First-principles data

harmonic transition-state theory on RPBE//rev-vdW-DF2 predicts that the reaction SiCl2N(CH3)2* → SiClN(CH3)2* + Cl* on Sc/Si-terminated ScSi(010) (axes c < a < b) (remark: the saddle has no imaginary mode on a rigid slab) has a log10 of the forward rate constant in s⁻¹ (200 °C) of 12.3, a log10 of the forward rate constant in s⁻¹ (300 °C) of 12.3, a log10 of the forward rate constant in s⁻¹ (400 °C) of 12.3 and a log10 of the backward rate constant in s⁻¹ (300 °C, per site at unit coverages) of 6.5.
harmonic transition-state theory on RPBE//rev-vdW-DF2 gives the reaction Ni(Me-amd)2* + O* → Ni(CH3NC(CH3)NCH2)(Me-amd)* + OH* on Ni(111) (Me-amd: N,N'-dimethylacetamidinate) (remark: the barrier may be too low, as DFT didn't follow the whole path) a log10 of the forward rate constant in s⁻¹ (200 °C, per site at unit coverages) of 1.5, a log10 of the forward rate constant in s⁻¹ (300 °C, per site at unit coverages) of 3.6, a log10 of the forward rate constant in s⁻¹ (400 °C, per site at unit coverages) of 5.0 and a log10 of the backward rate constant in s⁻¹ (300 °C, per site at unit coverages) of 4.2.
LC-ωPBE-D3(BJ)/SMD//B3LYP-D4 predicts that H2O, assisted by NH3, cleaving the Si-Si bond of SiHF-Si in water on an edge of a ten-atom silicon cluster capped with H modelling a (100) surface (3 further explicit waters, etchant at 1 mol/L, associative path) (remark: this method missed its lab check) has a Gibbs energy barrier at 25 °C (largest rise from the reactants or any minimum reached first) of 46.8 kJ/mol and a log10 of the Eyring rate per bond in s⁻¹ (25 °C, 1 mol/L of etchant) of 4.6.
r²SCAN predicts that Ti-for-Ni substitution at the CSL interface of NiAl(110) and 3C-SiC(111) (Si-terminated) (substituting on the most open Ni site, one solute atom per 1.16 nm², matched at 10:14 surface cells, rotated by 10.9°, SiC strained by 1.4% and -0.6%) (remark: not checked against measurements; an idealized interface, with no sites tried inside the SiC) has a segregation energy from a substitutional site in bulk NiAl (negative if bound) of -2.29 eV.
RPBE//rev-vdW-DF2 predicts that the reaction Mo(CH2CHCH2)Cp(CO)2* + H* → MoCp(CO)2* + CH3CHCH2* on Mo(321) (remark: an adsorbate's ring lies on the surface, and has nearly left its metal; the saddle is only one stage's, and another may be higher; the barrier may be far too high, as the path may not begin at the reactant's lowest pose; DFT didn't follow the whole path) has an activation barrier from the separately adsorbed reactants of 0.94 eV.
PBEsol on HSE06 geometries predicts that the (La_Zr + N_O) complex in zircon-type ZrSiO4 (charge 0, spin 1, about Cs symmetry, nucleus: Zr with 7 O at 2.05 to 2.30 Å and 1 N at 2.29 Å, 2.29 Å from the atom with the most spin) (remark: the ground state is unsure; the isotropic part is numerically unsure by about 3 MHz; the isotropic part lacks core polarization) has an isotropic ⁹¹Zr hyperfine coupling a of 8.40 MHz.
DD-PBE0 + transition-state theory with r2SCAN prefactors gives O-site vacancy in 1:5 In:Ga amorphous oxide (cation atomic ratio) (180-atom sample no. 7) (remark: a learned potential made the glass; not checked against measurements) a log10 of the defect's diffusivity in cm²/s (charge +2, at 100 °C) of -18.5 and a log10 of the defect's diffusivity in cm²/s (charge +2, at 200 °C) of -15.1.
r2SCAN+rVV10 predicts that the etch step F2(g) → F (on a further Si and a further Ge) + F (on the site's own Ge), with the surface's Si-Ge parted (the first reaction of F2 near the Ge-Ge back bond of (*Ge)GeF3; once the site has reacted with 2 F2) on Si0.5Ge0.5(100) 2×1 with a single F bonded to each dimer atom (1.22 nm² cell) (remark: one random arrangement of the alloy; the saddle may be that of another motion) has a F-F distance at the transition state (a bond that the reaction breaks) of 1.40 Å and a lower bound on the transition state's imaginary frequency of 39 cm-1.
PBEsol on HSE06+D3(BJ) geometries gives an O dangling bond (backed by one Hf) (charge +1; 0.3 Å into the amorphous HfO2 from the interface; nearest its centre are O at 0.0 Å, Se at 1.7 Å and Hf at 2.1 Å) in a stack of 1L WSe2 covered by amorphous HfO2 (remark: atoms' shifts narrowly missed their lab check; one small model of the interface; includes a wider rearrangement of the stack; atoms move off their sites) an initial-state O 1s binding-energy shift caused by the defect (one atom 0.0 Å from the defect's centre) of 1.80 eV, an initial-state Se 3d binding-energy shift caused by the defect (one atom 1.7 Å from the defect's centre) of 2.07 eV, an initial-state Hf 4f binding-energy shift caused by the defect (one atom 2.1 Å from the defect's centre) of 0.99 eV, an initial-state O 1s binding-energy shift caused by the defect (mean over 2 atoms 2.9 Å from the defect's centre) of 0.21 eV, an initial-state O 1s binding-energy shift caused by the defect (one atom 3.0 Å from the defect's centre) of 0.34 eV and an initial-state O 1s binding-energy shift caused by the defect (one atom 3.4 Å from the defect's centre) of 0.25 eV.
DD-r2SCAN gives the (Hf_In + V_O) complex in bixbyite In2O3 (on the In site with 6 O neighbours at a mean 2.19 Å, net spin 0 μB at charge +3 and 1 μB at charge +2) (remark: the pair isn't bound at some charges; the host also self-traps holes; from an extrapolated curve; such barriers missed their lab check, and real ones can be far lower) a Marcus capture barrier (hole capture at charge +2) of 1.20 eV.
HSE06 on r2SCAN+rVV10 geometries predicts that La:HfO2 in the antipolar Pbca phase, 6.25 cation% La, with compensating V_O on 1.56% of O sites (clamped to the polar phase's (111) plane at 0% biaxial strain, in its own lowest orientation, one quasi-random Hf30La2O63 cell) (remark: not checked against measurements) has an energy relative to the polar Pca21 film of -5.3 meV per formula unit.
RPBE//rev-vdW-DF2 gives SiHCl3 adsorbate on tetragonal MoSi2(112) (Si termination) precovered with C6H6 at 1.8 nm⁻² (1.65 nm² cell) (remark: the same calculation in rev-vdW-DF2 missed its lab check on clean surfaces) an adsorption energy (negative if bound) of 0.24 eV.
r²SCAN gives an O atom (bonded to 3 Ga; 3.36 Å from the defect) at interstitial H (charge -1; as H on metal; nearest metals Ga at 1.7 Å, Ga at 1.9 Å, In at 3.3 Å, Ga at 3.4 Å and Ga at 3.4 Å) in amorphous In-Ga mixed oxide with a molar In-to-Ga ratio of 1:2 (remark: not checked against measurements; a learned potential made the glass; usually not the lowest form at this charge; without the cell's charged background, about 0.2 eV higher per unit of positive charge; with the core hole its sign may differ) an initial-state O 1s binding-energy shift (relative to its element's mean in the defect-free film) of 0.82 eV and an initial-state O 1s binding-energy shift (relative to the same atom without the defect) of -0.01 eV.
HSE06-D3(BJ)//r2SCAN+rVV10 gives the ligand transfer F* + SiBr4 → Br* + SiFBr3, which hands Br to a top Hf atom (originally bonded to 5 F and 3 O) on m-HfO2(-111) fluorinated to 18.3 F per nm² (1.31 nm² cell) (remark: r2SCAN+rVV10 missed its lab check on barriers; a higher saddle may lie on the way; a lower path may exist; the starting site has a lower form; the surface is metastable, as it has a lower form) an activation barrier (from the adsorbed state) of 1.17 eV, a transition-state energy (relative to the separated reactants) of 0.47 eV and a reverse barrier (from the adsorbed products) of 0.54 eV.
RPBE predicts that a single Sb adatom on clean TiC(100) (remark: not checked against measurements) has an adsorption energy from the free atom (negative if bound) of -2.069 eV.
r2SCAN with HSE06 band edges predicts that P_Mg in Zn7MgSe8 (F-43m) (an ordered alloy) (remark: an unsure finite-size correction; a charge may not be stable; the host's gap may be too narrow) has a transition level above valence band (+3/+2) of 0.31 eV and a transition level below conduction band (+3/+2) of 2.19 eV.
r2SCAN on r2SCAN+rVV10 geometries predicts that an O atom (bonded to C, and to Al of the surface; O-C 1.24 Å, O-surface Al 1.95 Å) of intact adsorbed dicobalt hexacarbonyl tert-butylacetylene on bare alpha-Al2O3 (0001) (coverage 0.73 per nm²) (remark: a bond of the surface opens; less sure, as electrons probably drifted into a level that the hole pulls down) has a Bader charge of O (with the core hole, counting its charge) of -0.77 e and an adsorbate's gain of Bader electrons with the core hole (which overstates the charge transfer) of 0.22.
LAK on r2SCAN geometries gives an O atom (bonded to 3 In; 3.39 Å from the defect) at an O vacancy holding one H (charge -1; as H on metal; the missing O was bonded to 4 In; nearest metals In at 2.0 Å, In at 2.0 Å, In at 2.5 Å, In at 2.5 Å and Zn at 3.4 Å) in a-InGaZnO (In:Ga:Zn = 10:1:1) (remark: such values missed their lab check; a learned potential made the glass; it may ionize in a larger cell; metals trap two of the electrons, and in HSE06 such forms are almost never as stable as charge +1) a quadrupole coupling C_Q of ¹⁷O of 4.46 MHz.
RPBE on r2SCAN geometries gives a single interstitial Ga atom in a-Ru46W28N26 (relaxed from the largest voids, mean over sites) (remark: not checked against measurements; a learned potential made the glass; the glass settled further at some sites; an estimate, as the glass settled further at some sites) a solution energy (against bulk Ga) of 0.13 eV.
PBEsol on HSE06 geometries predicts that the (Al_La + Ge_La) complex in A-type La2O3 (charge 0, spin 1/2, about C1 symmetry, nucleus: Ge with 3 O at 1.80 to 1.83 Å, part of the defect and with the most spin) (remark: this charge is never the stable one) has a quadrupole coupling eQVzz/h of ⁷³Ge of -12.7 MHz and a net spin on the atom (in its Voronoi cell) of 0.448 electrons.
PBEsol ΔSCF on r2SCAN+rVV10 geometries gives an N atom (in C6H18N3Si; bonded to 2 C and Si) of reacted SiH(NMe2)3 (split into C6H18N3Si (on Rh) and H (on Rh)) on clean (111) surface of rhodium (coverage 1.01 per nm²) (remark: not checked against measurements; other products may be lower; the hole is probably overscreened in this small cell) a core-level N 1s binding-energy shift (relative to N bonded to 2 C and Si in gaseous SiH(NMe2)3, after adding the adsorbate-free surface's work function) of -0.17 eV.
ωB97X-D3(BJ) predicts that the gas-phase protolysis SiH3N(CH3)2 + (CH3)2NNH2 → SiH2(N(CH3)2)(NHN(CH3)2) + H2 has a reaction entropy at 298 K and 1 bar of -61.8 J/(mol K) and a zero-point contribution to the reaction enthalpy of -19.0 kJ/mol.
ωB97M-V/C-PCM//B3LYP-D4 with no outer waters and a literature proton hydration energy gives the aqueous half-reaction [Cu(C3H4N2)3(H2O)2]²⁺ + e⁻ ⇌ [Cu(C3H4N2)3]⁺ + 2 H2O (ligand, in any protonation state: imidazole) (remark: the same calculation in ωB97M-V/SMD missed its lab check) a standard reduction potential vs SHE of 0.60 V.
rev-vdW-DF2//r2SCAN+rVV10 gives the removal of one surface atom as GeCl4(g) on Ge(100)-(2×1):H (one H on each dimer atom) with 4.7 H per nm² replaced by Cl (1.28 nm² cell) (remark: not checked against measurements; an upper bound) a removal energy (at the easiest site found, with any ligands taken from the surface) of 3.91 eV.